DFT results

[r2SCAN+rVV10] B/P co-doped amorphous silica (3 B and 2 P per 14 Si, Si28B6P4O75 supercell), reaction P-O + CH3OH → P-OCH3 + H-O of one molecule with one P-O bond, single site chosen for a low-energy product: bond length 1.57 Å, P under attack bound to 4 O, departing O bound to 1 P and 1 Si with a bond angle of 151° (remark: this method missed its lab check on reaction energies; the glass is a bond-switching model): change in Gibbs free energy on reaction at 1 bar per gaseous species and 25 °C = -0.20 eV, change in Gibbs free energy on reaction at 1 bar per gaseous species and 400 °C = 0.51 eV, change in Gibbs free energy on reaction at 1 bar per gaseous species and 900 °C = 1.40 eV